Calculated properties

Q: What does r²SCAN+rVV10 give for one Kr atom in amorphous-phase GeS2 (at the saddle point of the hop through one cell's limiting aperture, centered 2.36 Å from the closest atom of the undeformed glass, nearest contact Kr–S 3.19 Å) (remark: a learned potential made the glass; what the saddle joins is unconfirmed; the barrier is only a lower bound for its path)?
A: The Kr Bader charge is -0.01 e, the greatest distance moved by any atom of the glass is 0.85 Å and the E_strain (glass) is 0.67 eV.

Q: What does CCSD(T)//ωB97X-D3(BJ) give for the gas-phase dissociative electron attachment e⁻ + PCl2(OSiMe3) → PCl(OSiMe3)⁻ + Cl (remark: not checked against measurements)?
A: The reaction threshold energy from thermochemistry at 0 K is 2.42 eV.

Q: What does r²SCAN ΔSCF on r²SCAN+rVV10 geometries give for a Si atom (in C3H9ClSbSeSi; bonded to 3 C and Se) of the adsorbed product of the step O-SbCl2* + Se(SiMe3)2 → O-SbCl(Se(SiMe3))* + SiMe3Cl (earlier: SbCl3 binds at O-H and loses Cl as HCl) on α-cristobalite SiO2(101) surface with 4.9 single silanol groups per nm² (surface coverage 0.61 nm⁻²) (remark: not checked against measurements; the product may have lower forms)?
A: The initial-state part of the Si 2p3/2 shift (relative to Si bonded to 3 C and Se in gaseous Se(SiMe3)2) is 0.44 eV.

Q: What does HSE06 ΔSCF give for an added Cl atom (bonded to 1 Zr at 2.42 Å and 2 Hf at 2.52 to 2.82 Å; 0.6 Å into the orthorhombic Hf0.5Zr0.5O2 from the interface) at an O vacancy with added Cl (charge 0; spin moment 1 μB; 0.6 Å into the orthorhombic Hf0.5Zr0.5O2 from the interface) in a stack of (100)-oriented orthorhombic Hf0.5Zr0.5O2 on amorphous SiO2 (remark: atoms' shifts narrowly missed their lab check; one small model of the interface; the alloy is an ordered stand-in; the mean of any spin-split line)?
A: The core-level Cl 2p3/2 binding energy (from the valence band maximum of orthorhombic Hf0.5Zr0.5O2, calibrated to one measured line) is 196.17 eV.

Task: estimate the optB88-vdW//rev-vdW-DF2 result for the surface reaction CO(ads) → C(ads) + O(ads) on Ir(211) with CO preadsorbed at a coverage of 9.1 nm⁻² (lateral cell area: 1.09 nm²) (remark: not checked against measurements).
Answer: reaction energy for separately adsorbed reactants and products 1.79 eV

Q: What does CCSD(T)//ωB97X-D3(BJ) give for gaseous AsMe2Ph (name: dimethyl(phenyl)arsine) (remark: not checked against measurements)?
A: The vertical ionisation energy (VIE) is 8.63 eV and the IE_ad is 7.76 eV.

Task: estimate the LAK on r²SCAN geometries result for an In atom (bonded to 5 O; 2.63 Å from the defect) at interstitial H (charge -1; as a hydroxyl; nearest metals In at 2.6 Å, In at 2.6 Å, Ga at 2.7 Å, Ga at 2.8 Å and Ga at 3.0 Å) in amorphous multicomponent oxide with In, Ga and Zn cations in a mole ratio of 1:2:1 (remark: such values missed their lab check, which had only other elements; a learned potential made the glass; metals trap two of the electrons, and in HSE06 such forms are almost never as stable as charge +1; includes a lasting rearrangement of the glass).
Answer: C_Q (e²qQ/h) of ¹¹⁵In 361 MHz

Q: What does r²SCAN+rVV10 give for the ligand transfer F* + AlCl(CH3)2 → CH3* + AlFCl(CH3), which hands CH3 to a top Sc atom (originally bonded to 6 F) on six-coordinated surface site of ScF3(100) (A = 1.62 nm² per surface cell) (remark: not checked against measurements)?
A: The energy of the most strongly bound state found relative to the separated reactants is -2.69 eV and the ΔE from the most strongly bound state found to the isolated products is 3.38 eV.

Task: estimate the LAK on r²SCAN geometries result for BAs (F-43m) with Se on 6.25% of the As sites (2.3×10²¹ cm⁻³) (periodic array of neutral dopants, at the undoped r2SCAN lattice, no spin-orbit coupling) (remark: not checked against measurements).
Answer: calculated Eg (undoped host) 1.714 eV

Q: What does r²SCAN+rVV10 with HSE06 band edges give for an oxygen substitutional on antimony (OSb) in Al4Sb3As (#215) (ordered phase of the alloy, optimal growth conditions for incorporation, chemical potentials of -5.61 eV (O) and -0.48 eV (Sb) relative to their elemental references) (remark: not checked against measurements)?
A: The energy of formation for net charge +1 with the electron chemical potential at the VBM is 2.73 eV, the energy of formation for net charge 0 with the electron chemical potential at the VBM is 3.46 eV, the energy of formation for net charge -1 with the electron chemical potential at the VBM is 3.98 eV and the defect formation energy with EF halfway between the VBM and CBM is 3.26 eV.

Q: What does hybrid DFT (HSE06) give for a Si vacancy near the interface of Al2O3 on the (0001) face of 4H-SiC (4.0 Å into the 4H-SiC from interface 2, the C face, (000-1), of 4H-SiC against Al2O3, at a site bonded to 4 C, Fermi level at the VBM of 4H-SiC, against Si) (remark: one site in one model; the defect moves or rebonds away from this site; includes a wider rearrangement of the stack; involves a charge that breaks a bond of the interface's own; not converged with the cell's size; not checked against measurements)?
A: The E^f (q = -2) is 8.66 eV and the E^f (q = -3) is 11.07 eV.

Q: What does r²SCAN+rVV10 give for single Pb atom on free-standing monolayer 1H-WSe2 with one Se of the top layer substituted by O (remark: this method missed its lab check)?
A: The binding energy at the most stable site, relative to the free atom (positive = bound) is 1.09 eV, the energy at the penetration transition state, referenced to the free atom is 4.84 eV, the formation energy at the most stable site, referenced to bulk Pb is 2.01 eV, the relative energy of the pass-through transition state (zero: Pb atom in its bulk) is 7.94 eV, the energy at the most stable site relative to an adatom on the pristine sheet is -0.16 eV and the saddle-point energy for permeation through the sheet, relative to an adatom on the pristine sheet is 5.77 eV.